{"compound": "YAgSnPbS4", "space_group": "P2/m, #10", "method": "DFT (PBEsol)", "remark": "doubtful: the cell and its end members may not have kept one structure", "mixing enthalpy with respect to P2/m YAgSn2S4 and P2/m YAgPb2S4 [meV per atom]": -6.158}